| Formula | System | Functional | Remark | Adsorption Gibbs free energy ΔG_ads(T, p) at T = 200 °C and p = 10 Pa, harmonic approximation [eV] | Adsorption Gibbs free energy ΔG_ads(T, p) at T = 300 °C and p = 10 Pa, harmonic approximation [eV] | Adsorption Gibbs free energy ΔG_ads(T, p) at T = 400 °C and p = 10 Pa, harmonic approximation [eV] |
|---|---|---|---|---|---|---|
| Ni(tmeda)Cl2 adsorbed on Ni/Si-terminated NiSi(111) | tmeda: tetramethylethylenediamine | RPBE//rev-vdW-DF2 | the same calculation in rev-vdW-DF2 missed its lab check on binding energies; may be bound too weakly, as this method favours another spin | 0.82 | 1.08 | 1.34 |
| H2 adsorbed on Pt(111) | - | rev-vdW-DF2 | this method missed its lab check on binding energies | 0.65 | 0.78 | 0.91 |